Simulation summary

HSE gives an adatom of H on free-standing monolayer h-BN (remark: not checked against measurements) a binding energy of the free neutral atom to the sheet (positive if bound) of 0.00 eV. rev-vdW-DF2 gives the reaction Ta((CH3)3CN)(NH)* → Ta((CH3)3CNH)N* on N-terminated ε-TaN(10-11) (remark: this method missed its lab check) a forward activation barrier from the adsorbed reactant of 1.91 eV. r²SCAN predicts that amorphous WN with one added B atom (optimized from starting points in the largest free-volume pockets, avg. over sites) (remark: a learned potential made the glass) has a Bader charge of B at its equilibrium site of 1.89 e, a VB(B), relaxed site of 3.0 Å3, a μ(B) at the equilibrium site of 0.0 Bohr magnetons and a shortest interatomic distance from B after relaxation of 1.45 Å. rev-vdW-DF2//r²SCAN+rVV10 gives the reaction MoCl4* → MoCl3* + Cl* (further dissociation; following MoCl5 → MoCl4* + Cl*; the grafted Mo is bonded to four Al of the surface) on bare Al(111) (1.10 nm² cell) (remark: not checked against measurements; other bonds change too) a reaction energy of 0.19 eV. HSE gives a substitutional As impurity at the Si site in 4H-SiC (most stable configuration of each charge state) (remark: not checked against measurements) a trace of the relaxation volume tensor for q = +1, EF at the VBM of 1.9 Å3, a trace of the relaxation volume tensor for q = +1, EF at the CBM of 2.2 Å3, a strain derivative of the defect formation energy, dE_f/dε, for biaxial tension in the (001) plane, q = +1, EF at the VBM of -81 meV/% and a ∂E_form/∂ε for [100] uniaxial loading with free lateral relaxation, tensile strain positive, charge +1, Fermi energy at the VBM of -32 meV/%. PBE0-D3(BJ)//ωB97X-D3(BJ) predicts that the gas-phase dissociative electron attachment e⁻ + SiMe2(NHMe) → SiMe2 + NHMe⁻ (remark: not checked against measurements) has a 0 K thermochemical limit for the reaction of 2.96 eV. ωB97M-V/C-PCM//B3LYP-D4 predicts that the formation of CH3COOH and Si(OH)(SiH3)3 from CH3C(O)OOH and SiH(SiH3)3 in aqueous solution (purely implicit solvation in pure water, undissociated molecules at 1 M) (remark: checked against only a few measurements) has a Gibbs free energy of reaction at 25 °C of -390.6 kJ mol⁻¹. r²SCAN gives Au on Hf's site in monoclinic HfO2 in P21/c (charge +1) (remark: such values missed their lab check) an initial-state O 1s core-level binding energy shift relative to the defect-free crystal for an atom 2.0 Å from the defect center (4th highest value among 4 inequivalent site types at that distance) of 1.14 eV, an initial-state chemical shift of the oxygen 1s binding energy, referenced to the perfect host, for the atom with the 3rd highest value among 4 distinct kinds located 2.0 Å from the centre of the defect of 1.28 eV, an initial-state ΔEB(O 1s) w.r.t. perfect crystal (one atom at r = 2.0 Å from defect center, 2nd highest value of 4 site types at this r) of 1.43 eV, an O 1s binding energy shift from the defect-free crystal in the initial-state approximation, for one atom 2.0 Å from the defect centre (highest value of 4 site types at this distance) of 1.68 eV, an initial-state O 1s ΔBE referenced to the defect-free host (1 atom, distance to defect center 2.1 Å, algebraic minimum over 2 nonequivalent sites at that distance) of 0.90 eV and an O 1s BE shift vs. defect-free bulk in the initial-state approximation (single atom 2.1 Å from the defect centre, higher-valued of 2 environments at this distance) of 1.04 eV.